Simulation summary

Compound, Symmetry, Case, Functional, Remark, Result, observed
NbTaGdNaO7, "Imma, orthorhombic", (011) facet, r²SCAN, -, surface energy per unit area 1.18 J m-2, -
LuCu2Zn2P3, R-3m, -, r²SCAN, -, crystallographic density Dx 6.65 g/cm^3; signed distance to the hull of all other phases (positive above) 35 meV/atom; atomisation energy per atom 3.74 eV/atom; DOS(EF) 0.08 per eV per atom, -
Nd3CaTe4, "R-3m, rhombohedral", -, r²SCAN, -, formation energy -1.72 eV/atom, -
AuCu8Ag3O6, "C2/m, monoclinic", -, r2SCAN+U, -, "four-phonon contribution to the total scattering rate of heat-carrying phonons at 300 K (BTE, r2SCAN+U) 22.7 %", -
ordered Hf0.5Ti0.5N, "P63/mmc, hexagonal", -, r²SCAN, -, crystallographic density Dx 9.91 g/cm^3; signed distance to the hull of all other phases (positive above) 53 meV/atom; atomisation energy per atom 7.03 eV/atom; DOS(EF) 0.27 per eV per atom, -
Pd3WTa4Se, "P4/nmm, tetragonal", -, r²SCAN, -, crystallographic density Dx 14.01 g/cm^3; signed distance to the hull of all other phases (positive above) 37 meV/atom; atomisation energy per atom 6.46 eV/atom; DOS(EF) 0.42 per eV per atom, -
NiMgO2, "P4/mmm, tetragonal", "temperature: 300, grain: 20", r2SCAN+U, without scattering by spins, "maximum directional κL at 300 K from the r2SCAN+U phonon Boltzmann transport equation 46.79 W/m·K; orientation-averaged κph at 300 K with all elements monoisotopic (Boltzmann transport, r2SCAN with a Hubbard U correction) 48.01 W/m·K; a-axis lattice thermal conductivity κ_lat at 300 K (r2SCAN+U, phonon BTE) 46.79 W/m·K; κ_lat,b (300 K, BTE, r²SCAN+U) 46.79 W/m·K; lattice thermal conductivity along the c axis at 300 K (BTE, r2SCAN+U) 42.57 W/m·K", -
Sn4Ag3KGe3Si3As12, "P1, triclinic", -, strained cells' stresses (r2SCAN+rVV10), -, longitudinal (P-wave) modulus fed into AMSET 76 GPa, -
ordered Cd0.5Zn0.5Sb, "P21/c, monoclinic", -, Boltzmann equation in r2SCAN, -, "κl,avg (300 K, phonon BTE, r2SCAN) 1.19 W/m·K; lattice thermal conductivity along the least conductive direction at 300 K (BTE, r2SCAN) 1.02 W/m·K; lattice thermal conductivity anisotropy ratio κ_max/κ_min at 300 K (BTE, r2SCAN) 1.28; mean relative phonon linewidth at 300 K (BTE, r2SCAN) 5.13 %; r2SCAN BTE coherent share of κ_lat at 300 K 12.03 %", -
Ta2CaO4, "Pbcm, orthorhombic", -, r²SCAN, -, total magnetic moment per atom 0.00 Bohr magnetons per atom, -
2H-WS2, "P63/mmc, hexagonal", -, HSE, -, calculated energy band gap 1.57 eV, "band gap 1.4 eV (bulk, indirect)"
ZnCd2AsI3, "Pm, monoclinic", -, r2SCAN+rVV10, -, formation energy -0.49 eV/atom, -